{"compound": "wurtzite ZnO with Be on 8.33% of the cation sites", "system": "(0001) film at +3% biaxial strain, one quasi-random Zn44Be4O48 cell", "method": "DFT-LDA", "remark": "not checked against measurements", "lattice constant a [Å]": 3.236, "lattice constant c [Å]": 4.924}
{"compound": "a single Au adatom at a close-packed step of Ir(100)", "method": "r2SCAN+rVV10", "distance to the nearest Ir atom (at the step's foot) [Å]": 2.72, "Bader charge (at the step's foot) [e]": -0.10, "magnitude of its Hirshfeld spin moment (at the step's foot) [μB]": 0.00}
{"compound": "reactant complex of the gas-phase ligand exchange MoO2(acac)2 + SiH2Cl2 → MoO2(acac)Cl + SiH2ClOC(CH3)(CHC(CH3)(O))", "system": "singlet; acac: acetylacetonate", "method": "ωB97M-V//ωB97X-D3(BJ)", "remark": "not checked against measurements", "enthalpy at 298 K relative to the separated reactants [kJ/mol]": -28.4}
{"compound": "Si3N4 on the polar faces of Al0.25Ga0.75N", "system": "N dangling bond (backed by two Si and one Ga) (charge +1; 1.3 Å into the amorphous Si3N4 from the interface at the metal face (0001) of Al0.25Ga0.75N; nearest its centre are N at 0.0 Å, Si at 1.7 Å and Si at 1.8 Å) in a stack", "method": "PBEsol on HSE06 geometries", "remark": "atoms' shifts narrowly missed their lab check; one small model of the interface; includes a wider rearrangement of the stack", "initial-state N 1s binding-energy shift caused by the defect (one atom 0.0 Å from the defect's centre) [eV]": -0.69, "initial-state Si 2p binding-energy shift caused by the defect (one atom 1.7 Å from the defect's centre) [eV]": 0.68, "initial-state Si 2p binding-energy shift caused by the defect (one atom 1.8 Å from the defect's centre) [eV]": 0.03, "initial-state Ga 2p binding-energy shift caused by the defect (one atom 2.0 Å from the defect's centre) [eV]": -0.13, "initial-state N 1s binding-energy shift caused by the defect (one atom 2.5 Å from the defect's centre) [eV]": 2.00, "initial-state N 1s binding-energy shift caused by the defect (one atom 2.7 Å from the defect's centre) [eV]": 2.63}
{"compound": "indium zinc oxide (amorphous, 1 In per 2 Zn)", "system": "In atom (bonded to 6 O; 2.18 Å from the defect) at an O vacancy holding one H (charge +1; as H on metal; the missing O was bonded to 2 In and 2 Zn; nearest metals Zn at 1.9 Å, In at 2.1 Å, In at 2.2 Å, Zn at 2.7 Å and Zn at 3.4 Å)", "method": "LAK on r2SCAN geometries", "remark": "such values missed their lab check, which had only other elements; a learned potential made the glass; includes a lasting rearrangement of the glass", "quadrupole coupling C_Q of ¹¹⁵In [MHz]": 167}
{"compound": "Zn4SeS3", "space_group": "P-43m", "system": "point defect W_{Zn}, ordered phase of the alloy", "method": "r2SCAN with HSE06 band edges", "remark": "a further charge may be stable", "highest stable charge [e]": 2, "lowest stable charge [e]": -1}
{"compound": "tetragonal P42/nmc ZrO2 with Ga substituting 6.25% of the cation sites and charge-compensating vacancies on 1.56% of the O sites", "system": "film constrained in plane to the (111) net of the polar phase, biaxially strained by 0%, own lowest-energy orientation, alloy modeled by one Zr30Ga2O63 SQS", "method": "HSE06 on r2SCAN+rVV10 geometries", "remark": "the same calculation in r2SCAN+rVV10 missed its lab check", "energy relative to the polar Pca21 film [meV per formula unit]": 3.5}
{"compound": "HfB2", "space_group": "P6/mmm", "system": "dissolved Fe, rich limits set by the pure elements or spontaneous vacancies, ignoring other compounds", "method": "RPBE on r2SCAN geometries", "remark": "not checked against measurements; may not be converged with the cell's size; a moment differs between the k-meshes; this route is in doubt", "equilibrium activation energy of diffusion as an interstitial, from its most stable site (Hf-rich) [eV]": 6.57, "equilibrium activation energy of diffusion as an interstitial, from its most stable site (B-rich) [eV]": 8.31}
{"compound": "beta-Si3N4", "space_group": "P63/m", "system": "interstitial Fe, in its lowest form at each charge", "method": "r2SCAN meta-GGA", "remark": "not checked against measurements", "transition level above valence band (+1/0) [eV]": 3.63, "pressure coefficient of the transition level's height above the valence band (+1/0) [meV/GPa]": -2, "pressure coefficient of the transition level's depth below the conduction band (+1/0) [meV/GPa]": 16}
{"compound": "N,H-codoped polar orthorhombic HfO2 (Pca2_1) with N on 3.12% and H on 3.12% of the anion sites", "system": "Hf32O60N2H2 supercell, zero stress", "method": "r2SCAN+rVV10", "density [g/cm³]": 10.486, "effective polar phonon frequency [cm-1]": 325}
{"compound": "interstitial F atom in the vicinity of the a-Al2O3/a-InGaZn4O7 interface", "system": "3.7 Å inside a-Al2O3 from interface 1, Al coordination number 1 (q = +1) and 2 (q = -1)", "method": "HSE06 hybrid DFT", "remark": "one site in one model; shallow levels aren't counted; includes a wider rearrangement of the stack; the defect moves or rebonds away from this site; its depth differs with its charge", "stable charge with the Fermi level at the VBM of amorphous InGaZn4O7 [e]": 1, "stable charge with the Fermi level at the CBM of amorphous InGaZn4O7 [e]": -1}
{"compound": "amorphous Ga-Zn oxide (Ga:Zn = 1:1)", "system": "O atom (neighbours Ga at 1.81 Å (which has 4 O), Zn at 1.91 Å (4 O), Zn at 1.96 Å (4 O); 2.28 Å from the defect) at an O vacancy (charge +2; the missing O was bonded to 2 Ga and 1 Zn; nearest metals Ga at 2.0 Å, Ga at 2.1 Å, Zn at 2.1 Å, Ga at 2.2 Å and Ga at 3.2 Å), 1 eV broadening, energy scale calibrated to ZnO's measured peak", "method": "r2SCAN with a full core hole", "remark": "such values missed their lab check; a learned potential made the glass; includes a lasting rearrangement of the glass", "onset of the O K-edge absorption (where the cross-section reaches 0.25 Mb) [eV]": 531.99, "centroid of the O K-edge absorption (over 528 to 548 eV) [eV]": 538.67, "peak energy of the O K-edge absorption (1st of 2 peaks) [eV]": 535.9, "peak energy of the O K-edge absorption (2nd of 2 peaks) [eV]": 542.7}
{"compound": "molybdenum phosphide", "space_group": "P-6m2", "system": "point defect Fe_{P}", "method": "r2SCAN meta-GGA", "remark": "not checked against measurements", "solution energy (against bulk Fe and bulk P) [eV]": 3.16}
{"compound": "rutile tin dioxide", "space_group": "P4_2/mnm", "system": "point defect S_{O}, uncharged defects, concentration 1×10^20 cm^-3", "method": "HSE06 (partly with r2SCAN force constants) + T-matrix and Boltzmann transport", "remark": "the same calculation in r2SCAN missed its lab check", "mean phonon-defect scattering rate from the mass change alone (1.5 THz) [ns⁻¹]": 0.013, "mean phonon-defect scattering rate from the mass change alone (2 THz) [ns⁻¹]": 0.041, "mean phonon-defect scattering rate from the mass change alone (3 THz) [ns⁻¹]": 0.19, "mean phonon-defect scattering rate from the mass change alone (4 THz) [ns⁻¹]": 1.2, "mean phonon-defect scattering rate from the mass change alone (6 THz) [ns⁻¹]": 23, "mean phonon-defect scattering rate from the mass change alone (8 THz) [ns⁻¹]": 10}
{"compound": "amorphous Na2Si2O5", "system": "one N2 molecule, at one cell's bottleneck, in a ring of 2 Na, 4 Si and 6 O atoms, centred 2.23 Å from the nearest atom of the undisturbed glass, closest contact N to Na 2.44 Å", "method": "PBE0-D3(BJ) on r2SCAN+rVV10 geometries", "remark": "not checked against measurements; a learned potential made the glass", "barrier to permeation (highest point of the easiest path through the glass, relative to the free gas) [eV]": 1.29, "barrier to diffusion (highest point of the easiest path through the glass, relative to the lowest site) [eV]": 1.58}
{"compound": "the gas-phase ligand exchange Pt(MeCp)(CH3)3 + SiH(CH3)3 → PtH(MeCp)(CH3)2 + Si(CH3)4", "method": "PBE0-D3(BJ)//ωB97X-D3(BJ)", "remark": "not checked against measurements; part of the path wasn't followed, so the barrier may be higher; a far lower saddle may exist", "activation enthalpy at 298 K (from separated reactants, singlet path) [kJ/mol]": 161.7}
{"compound": "indium zinc oxide (amorphous, 1 In per 3 Zn)", "system": "In atom (bonded to 6 O; 3.34 Å from the defect) at an O vacancy with one H 2.1 Å away (charge -1; as H on metal; the missing O was bonded to 2 In and 2 Zn; the metals nearest to the vacant site are Zn at 1.7 Å, In at 2.0 Å, Zn at 2.3 Å, In at 2.6 Å and Zn at 2.6 Å)", "method": "r2SCAN meta-GGA", "remark": "not checked against measurements; a learned potential made the glass; it may ionize in a larger cell; metals trap two of the electrons, and in HSE06 such forms are almost never as stable as charge +1; without the cell's charged background, about 0.2 eV higher per unit of positive charge; with the core hole its sign may differ", "initial-state In 1s binding-energy shift (relative to its element's mean in the defect-free film) [eV]": -0.25, "initial-state In 1s binding-energy shift (relative to the same atom without the defect) [eV]": -0.01}
{"compound": "near-interface H_i at the In0.5Ga0.5As(110)/Al2O3 interface", "system": "8.0 Å into the In0.5Ga0.5As from interface 2, the lower (110) face of In0.5Ga0.5As against Al2O3, bonded to 1 As at charge +1, bonded to 1 Ga at charge -1", "method": "TASK", "remark": "one site in one model; one charge is only metastable; its depth differs with its charge; the same calculation in HSE06 missed its lab check", "transition level above valence band of In0.5Ga0.5As (+1/0) [eV]": 1.17, "transition level above valence band of In0.5Ga0.5As (0/-1) [eV]": -0.02}
{"compound": "substitutional Ni on the Rh site at the Σ3 (112)[1-10] symmetric tilt grain boundary of CsCl-type RhAl", "system": "0.87 nm² per solute atom", "method": "r2SCAN meta-GGA", "remark": "not checked against measurements", "Rice-Wang change in the work of separation per solute atom (negative if embrittling) (solute at its most stable site on either fracture surface) [eV]": -0.20, "change in the work of separation per area (solute at its most stable site on either fracture surface) [J/m²]": -0.04, "free-surface segregation energy from a substitutional site in bulk RhAl (negative if bound) (solute at its most stable site on either fracture surface) [eV]": -0.60}
{"compound": "low-density amorphous InGaZnO4 (5.53 g/cm³)", "system": "O atom (bonded to 2 In and 2 Ga; 3.28 Å from the defect) at an O vacancy with one H 2.6 Å away (charge -1; as H on metal; the missing O was bonded to 2 In and 1 Zn; the metals nearest to the vacant site are In at 1.5 Å, In at 1.9 Å, Zn at 3.3 Å, Zn at 3.4 Å and Zn at 3.5 Å)", "method": "r2SCAN meta-GGA", "remark": "such values missed their lab check; a learned potential made the glass; the structure isn't a minimum in HSE06; metals trap two of the electrons, and in HSE06 such forms are almost never as stable as charge +1", "quadrupole coupling C_Q of ¹⁷O [MHz]": 2.28, "field-gradient asymmetry η": 0.78}
{"compound": "(111) face of TiN with NH filling all positions of the missing next nitrogen layer", "system": "surface N atom (bonded to 2 H and 3 Ti; donating an H bond to Br; 0.2 Å above the adsorbate-free surface's top heavy atom) beside reacted HBr (split into Br (with no bond to the surface) and H (on N)), adsorbate coverage of 1.08 per nm²", "method": "r2SCAN on r2SCAN+rVV10 geometries", "remark": "an idealized termination; other products may be lower", "Bader charge of N (ground state) [e]": -1.50, "Bader charge of N (with the core hole, counting its charge) [e]": -1.40}
{"compound": "rhenium", "space_group": "P6_3/mmc", "system": "free-standing (10-10) nanofilm (thickness 0.72 nm), 6 atomic layers thick, both Re surface layers 0.80 Å above the subsurface layer as cut, current in the [1-210] direction at 300 K", "method": "r2SCAN meta-GGA", "remark": "not checked against measurements", "ballistic conductance per width [G₀/nm]": 12.3, "ballistic conductance per cross-sectional area [×10¹⁵ S/m²]": 1.33, "ratio to the bulk's ballistic conductance per area": 1.20, "ratio to the bulk's conductivity (at the same constant relaxation time)": 1.06}
{"compound": "iridium oxide", "space_group": "P4_2/mnm", "system": "Hf diffusion by exchange with a vacancy, Ir sublattice, paired with V_Ir, rich limits at the elemental references or the onset of spontaneous vacancy formation, other compounds not considered", "method": "RPBE on r2SCAN geometries", "remark": "the same calculation in r2SCAN missed its lab check; a structure wasn't relaxed in its final electronic state; diffusion in real samples may be far faster", "activation energy of diffusion with equilibrium vacancies (Ir-rich) [eV]": 6.26, "activation energy of diffusion with equilibrium vacancies (O-rich) [eV]": 4.44}
{"compound": "gaseous BCpCl2", "system": "name: dichloro(cyclopentadienyl)borane", "method": "binary-encounter-Bethe (BEB) theory on G0W0 levels//ωB97X-D3(BJ)", "remark": "not checked against measurements", "total electron-impact ionization cross section at 70 eV [Å²]": 20.4, "total electron-impact ionization cross section at 100 eV [Å²]": 19.6, "total electron-impact ionization cross section at 200 eV [Å²]": 15.3, "total electron-impact ionization cross section at 500 eV [Å²]": 8.83, "total electron-impact ionization cross section at 1000 eV [Å²]": 5.32}